Calculations on a Ga atom (bonded to 5 O; 3.99 Å from the defect) at interstitial H (charge -1; as H on metal; nearest metals Zn at 1.7 Å, In at 1.9 Å, Zn at 2.4 Å, In at 3.1 Å and Ga at 3.5 Å) in amorphous InGaZnO4 with LAK on r2SCAN geometries (remark: such values missed their lab check; a learned potential made the glass; usually not the lowest form at this charge) yield a ⁷¹Ga C_Q of -27.0 MHz.